HfSnSi2O8 (P-1) was studied in MACE-MPA-0 (machine-learned potential), where its K<sub>0</sub> equals 220 GPa. Na3LiCl4 (Pm-3m) was studied in PET-OMat-S (machine-learned potential), where its K<sub>0</sub> equals 23 GPa. L12 PdCu<sub>3</sub> (Pm-3m) was studied in PET-OMat-S (machine-learned potential), where its K<sub>0</sub> equals 155 GPa. TiSiC<sub>2</sub> (P6<sub>3</sub>mc) was studied in PET-OMat-S+D3(BJ) (machine-learned potential), where its K<sub>0</sub> equals 185 GPa. Within r2SCAN meta-GGA, BeGeAs<sub>2</sub> (I-42d) is found to have a K<sub>0</sub> of 78 GPa. Zr<sub>2</sub>HO<sub>3</sub> (Pn-3m) was studied in MACE-MPA-0 (machine-learned potential), where its K<sub>0</sub> equals 218 GPa. Within DFT (PBEsol), Ti2TaW3 (P3m1) is found to have a K<sub>0</sub> of 225 GPa. Within r2SCAN meta-GGA, L12 Pd<sub>3</sub>Au is found to have a K<sub>0</sub> of 177 GPa.